Computed values

Compound & Functional & Distance between the newly bonded Hf and H atoms in the first product [angstrom] & Mayer bond order between the newly bonded Hf and H atoms in the first product & Partial atomic charge (Hirshfeld) on Hf in product 1 [e] & Newly formed H–I bond distance in product 2 [angstrom] & Mayer bond order (MBO) of the newly formed H–I bond in the second product \\
\hline
protolytic elimination of HI from HfHI3 + H2 to form HfH2I2 in the gas phase & ωB97X-D3(BJ) & 1.83 & 0.98 & 0.55 & 1.61 & 0.99 \\